Calculated properties

Sr2HfSnO6 (P4/mmm) by MACE-MPA-0 (machine-learned potential) => formation energy per atom -2.94 eV atom⁻¹
ordered Hf0.5Ti0.5Se2 (P-4m2, No. 115) by MACE-MPA-0 (machine-learned potential) => formation energy per atom -0.86 eV atom⁻¹
NiPtSi2 (P4mm, No. 99) by PBEsol => formation energy per atom -0.57 eV atom⁻¹
Br4Nb (C2/m, No. 12) by r2SCAN+rVV10 (remark: doubtful: it includes the strain energy of another functional's geometry) => formation energy per atom -1.28 eV atom⁻¹
N2TaTi (Amm2, No. 38) by vdW-DF-cx (remark: doubtful: it includes the strain energy of another functional's geometry) => formation energy per atom -1.71 eV atom⁻¹
Al2Ta (P6/mmm, No. 191) by PBEsol => formation energy per atom -0.13 eV atom⁻¹
CNVZr (R3m, No. 160) by LDA (remark: doubtful: it includes the strain energy of another functional's geometry) => formation energy per atom -1.18 eV atom⁻¹
BiSbSe3, two-dimensional structure by MS2 (remark: doubtful: it includes the strain energy of another functional's geometry) => formation energy per atom -0.29 eV atom⁻¹